DFT results

Q: What does r2SCAN+rVV10 give for Ru(10-10) (P63/mmc) on a PdHg(110) (P4/mmm) substrate?
A: The W_sep is 3.00 J/m², the minimum interfacial distance is 2.50 Å and the work function of Ru minus that of PdHg is 0.385 eV.